According to BLYP, C14 HfCr2 has a density of states within about 0.4 eV of the Fermi energy of 0.892 states/eV per atom.
At the PBEsol level, Mg2AsO5 [Pnnm] (under uniaxial strain of -3% in the [010] direction, other dimensions fixed) (remark: doubtful) shows a density of states within about 0.4 eV of the Fermi energy of 0.474 states/eV per atom.
According to r2SCAN, Hf3TaTi2N6 [C2/m] (under biaxial strain of -1.5% in the (001) plane) has a density of states within about 0.4 eV of the Fermi energy of 0.396 states/eV per atom, a strain-induced change in total energy of 9.515 meV per atom and an average in-plane stress (tensile positive) of -9.500 GPa.
At the r2SCAN level, Ta3NbNi8 [P3m1] (+3% shear strain between [0001] and [1-100]) shows a density of states within about 0.4 eV of the Fermi energy of 1.228 states/eV per atom, a strain-induced change in total energy of 2.916 meV per atom and a shear stress of 2.463 GPa.
According to r2SCAN+rVV10, Ta4NbCr3C4 [Pm] has a density of states within about 0.4 eV of the Fermi energy of 0.533 states/eV per atom.
According to PBE, Ba3TaTi2O9 [P4/mmm] (-4.5% [100] uniaxial strain) (remark: doubtful) has a density of states within about 0.4 eV of the Fermi energy of 0.193 states/eV per atom and a degree of spin polarisation around E_F of 5.15 %.
According to LDA, Si11C [Pm] (under biaxial strain of -0.5% in the (001) plane) has a density of states within about 0.4 eV of the Fermi energy of 0.064 states/eV per atom.
According to r2SCAN+rVV10, ordered In0.5Ga0.5Se [P4/ncc] (remark: doubtful) has a density of states within about 0.4 eV of the Fermi energy of 0.087 states/eV per atom.
At the revPBE level, ZnNi2O4 [Fd-3m] (no spin) (remark: doubtful) shows a density of states within about 0.4 eV of the Fermi energy of 0.848 states/eV per atom.
According to r2SCAN, MoSeO4 [P2/m] (7.5 GPa) has a density of states within about 0.4 eV of the Fermi energy of 0.278 states/eV per atom and a largest on-site spin moment of 1.363 μB.
According to PBEsol, Ba2YCu3O8 [P4/mmm] (at 4 GPa) has a density of states within about 0.4 eV of the Fermi energy of 0.493 states/eV per atom.
According to PBE, VW3Ge2Si6 [Cm] (under biaxial strain of -1% in the (100) plane) has a density of states within about 0.4 eV of the Fermi energy of 0.258 states/eV per atom.
At the optB86b-vdW level, W6MoN7 [P-6m2] (under biaxial strain of +1% in the (11-20) plane) shows a density of states within about 0.4 eV of the Fermi energy of 0.528 states/eV per atom.
According to PBEsol, Ni5Cu3In4 [P3m1] (+1% [0001] uniaxial strain) has a density of states within about 0.4 eV of the Fermi energy of 0.548 states/eV per atom, a strain-induced change in total energy of 0.804 meV per atom and a uniaxial stress σ (positive in tension) of 1.884 GPa.
According to PBE, Ti3MoS8 [P-6m2] (remark: doubtful) has a density of states within about 0.4 eV of the Fermi energy of 0.266 states/eV per atom.
According to r2SCAN+rVV10, Ge9Si2C5 [Pm] (remark: doubtful: it relaxed to a cell whose proportions differ from the given one's by over 8%) has a density of states within about 0.4 eV of the Fermi energy of 0.195 states/eV per atom.
According to r2SCAN, Ta3WC2 [P-3m1] (P-3m1 order with 12% unlike pairs) has a density of states within about 0.4 eV of the Fermi energy of 0.299 states/eV per atom and an energy relative to the P3m1 ordering of 8.851 meV per atom.
According to PBE+D3(BJ), In3Sb3P4As2 [Cm] has a density of states within about 0.4 eV of the Fermi energy of 0.214 states/eV per atom.
At the r2SCAN level, Co2Pd3Ni3Ge8 [Pm] shows a density of states within about 0.4 eV of the Fermi energy of 0.343 states/eV per atom.
According to PBEsol, ordered PtGe0.125Si0.875 [Pm] (under biaxial strain of -1.5% in the (010) plane) has a density of states within about 0.4 eV of the Fermi energy of 0.240 states/eV per atom, a strain-induced change in total energy of 4.728 meV per atom and an average in-plane stress (tensile positive) of -3.151 GPa.
At the PBE level, VNb2MoSi8 [P4/mmm] shows a density of states within about 0.4 eV of the Fermi energy of 0.305 states/eV per atom.
At the PBE+D3(BJ) level, Mo3ReS8 [Imm2] (+2.4% [100] uniaxial strain) (remark: doubtful) shows a density of states within about 0.4 eV of the Fermi energy of 0.265 states/eV per atom.
According to LDA (VWN), Ta4WTiC6 [C2/m] (under biaxial strain of +2.4% in the (100) plane) has a density of states within about 0.4 eV of the Fermi energy of 0.348 states/eV per atom.
At the PBEsol level, Fe2PtNi [P4mm] (+1% uniaxial strain along [001]) shows a density of states within about 0.4 eV of the Fermi energy of 0.822 states/eV per atom, a degree of spin polarisation around E_F of -43.00 %, a largest on-site spin moment of 2.749 μB, a strain-induced change in total energy of 0.651 meV per atom and a uniaxial stress σ (positive in tension) of 1.995 GPa.